At the DFT-HSE06 level, Pt₂Ni₇ in P6̄2m, no. 189 (remark: doubtful: the cell isn't fully relaxed) shows a density of states N(E) averaged over approximately EF ± 0.2 eV of 0.350 states/eV per atom, a spin polarisation in the vicinity of the Fermi level of -33.66 % and a maximum local spin moment of 1.035 Bohr magnetons.
At the DFT-PBEsol level, Zr2ScRh3 in Immm (on the lattice of Zr2TiRh3) shows a density of states N(E) averaged over approximately EF ± 0.2 eV of 0.604 states/eV per atom.
At the PBEsol+SOC level, ZnFeMnW in F4̄3m, no. 216 (cell parameters taken from WMnFeAl) shows a density of states N(E) averaged over approximately EF ± 0.2 eV of 0.933 states/eV per atom, a maximum local spin moment of 0.634 Bohr magnetons and a maximum absolute local orbital moment of 0.027 Bohr magnetons.
At the revTPSS level, Co₄La₂GeSb₃ in P4̄m2, no. 115 shows a density of states N(E) averaged over approximately EF ± 0.2 eV of 0.715 states/eV per atom, a spin polarisation in the vicinity of the Fermi level of -5.84 % and a maximum local spin moment of 0.904 Bohr magnetons.
At the LAK level, ordered ZrPtGa₀.₅Al₀.₅ in P6̄m2, no. 187 (shear strain of +6.75% between the [11̄00] and [0001] directions) shows a density of states N(E) averaged over approximately EF ± 0.2 eV of 0.582 states/eV per atom.
According to optB86b-vdW, Re₃Si in Fm3̄m, no. 225 (cell parameters taken from Ti₃Si) has a density of states N(E) averaged over approximately EF ± 0.2 eV of 0.943 states/eV per atom.
According to DFT-PBEsol, PtNi4 in I4/m (+2.4% biaxial strain in the (001) plane) has a density of states N(E) averaged over approximately EF ± 0.2 eV of 1.550 states/eV per atom, a spin polarisation in the vicinity of the Fermi level of -73.60 %, a maximum local spin moment of 0.639 Bohr magnetons, a MAE (positive for easy axis) of -0.320 meV/atom, an E_MCA/V (easy axis positive) of -4.437 MJ/m³ and an orbital moment m_orb of the most strongly magnetic element of 0.029 Bohr magnetons.
At the DFT-r2SCAN level, AlCo₂W in Fm3̄m, no. 225 shows a density of states N(E) averaged over approximately EF ± 0.2 eV of 0.474 states/eV per atom, an average Fermi velocity of 3.703 10⁵ m/s, a spin polarisation in the vicinity of the Fermi level of 85.71 % and a maximum local spin moment of 1.414 Bohr magnetons.